Computed values

According to rev-vdW-DF2, AlClI adsorbed on Al-terminated Al3Ti(110) has a net Bader charge on the adsorbate of -0.73 e, a work function change on adsorption (one adsorbate per 1.4 nm²) of 0.20 eV and a highest harmonic wavenumber of the adsorbate of 377 cm-1.
According to r2SCAN+rVV10, EtSH adsorbed on Ir(111), with a quarter layer of O in fcc hollows (2×2) (coverage 0.98 per nm², intact) has a net Bader charge on the adsorbate of 0.30 e and a work function change on adsorption of -1.14 eV.